Simulation summary

HISS predicts that OsS$_2$Br$_{12}$ (C2/m) (at 0.5 GPa) has a net magnetic moment of 0.13 μB/atom.

MVS predicts that IrCr$_2$PO$_8$ (Cmmm) (remark: doubtful) has a net magnetic moment of 0.33 μB/atom.

HSE06+D3(BJ) gives TiZrV$_2$Se$_8$ (P2/m) (at 1 GPa) a net magnetic moment of 0.19 μB/atom.

PBEsol predicts that KSmSe2 (R-3m) has a net magnetic moment of 1.25 μB/atom.

r²SCAN+rVV10 gives RhFe7 (Fm-3m) a net magnetic moment of 2.63 μB/atom.

r²SCAN predicts that CePt (Cmcm) (+3.6% [100] uniaxial strain, lateral dimensions fixed) has a net magnetic moment of 0.47 μB/atom.

HSE06 predicts that Tl$_2$CrF$_6$ (P$\bar{3}$m1) has a net magnetic moment of 0.22 μB/atom.

PBEsol predicts that MnAl (Pm$\bar{3}$m) ([111] axis strained uniaxially by -0.75%) has a net magnetic moment of 0.93 μB/atom.